Simulation summary

## W(110) (clean surface), reaction AlMe2(OiPr) → AlC4H10O* + CH3* (AlMe2(OiPr) = isopropoxodimethylaluminium) at a full inhibitor layer of aniline (bound by aniline → C6H6N* + ½ H2; 2.7 per nm²), cell footprint 1.48 nm²
optB88-vdW//r2SCAN+rVV10 results
remark: not checked against measurements; the inhibitors move aside, over an unknown barrier
reaction energy to the adsorbed products, relative to the separated reactants: -0.30 eV

## amorphous HfO2 with 6.7 OH per nm², trichloro(cyclopentadienyl)hafnium adsorbed on a full inhibitor layer of acetic acid (bound by AcOH + OH* → C2H3O2* + H2O; 6.7 per nm²), 1.19 nm² cell, gas at 10 Pa
transition-state theory on rev-vdW-DF2//r2SCAN+rVV10 results
remark: not checked against measurements; one patch of a glass that a learned potential made; with estimated vibrations
log10(θ) at adsorption-desorption equilibrium for the intact molecule, 250 °C, reactions ignored: -7.1

## amorphous SiO2 with 4.1 OH per nm², reaction O-[C4H12NSi]* + HfCl4 → O-HfCl3* + [C4H12NSi]Cl at a full inhibitor layer of bis(dimethylamino)dimethylsilane (bound by SiMe2(NMe2)2 + H* → SiC4H12N* + C2H7N; 2.1 per nm²), 1.45 nm² cell, gas at 10 Pa
transition-state theory on ωB97M-V//r2SCAN+rVV10 results
remark: not checked against measurements; from a constrained structure, not a true saddle; one patch of a glass that a learned potential made; other bonds change too; the slab has a lower form; with estimated vibrations
log10 of the net rate per site in s⁻¹ at 250 °C, ignoring competing reactions: -1.4
log10 of the net rate per site in s⁻¹ at 350 °C, ignoring competing reactions: -1.1

## TiN (100), bare, tricarbonyl(trimethylenemethane)ruthenium adsorbed on a full inhibitor layer of pentanenitrile (bound by BuCN → C5H8N* + ½ H2; 2.8 per nm²), supercell area 1.78 nm², p_gas = 10 Pa
transition-state theory on optB88-vdW//r2SCAN+rVV10 results
remark: not checked against measurements; its electronic state is in doubt; with estimated vibrations
log10(θ) at adsorption-desorption equilibrium for the intact molecule, 250 °C, reactions ignored: -5.4